crystal & symmetry & system & method & remark & result \\
\hline
CaCu5-type Pt$_{5}$Sr & - & +2.4% biaxial strain in the (10-10) plane, other dimensions held & WC & - & density of states within about 0.2 eV of the Fermi level 0.664 states/eV per atom; energy relative to the unstrained cell 27.14 meV/atom; mean in-plane stress, positive in tension 9.051 GPa \\
Li2CdSiTe4 & I-42m & - & HSE & doubtful & electron effective mass 0.18 electron masses \\
Ti5MoC3N3 & P3m1 & - & AM05 & - & volume 9.6 Å³ per atom \\
AlRu$_{4}$Ti$_{3}$ & Pmmm, #47 & - & vdW-DF3-opt1 & - & density of states within about 0.2 eV of the Fermi level 0.362 states/eV per atom \\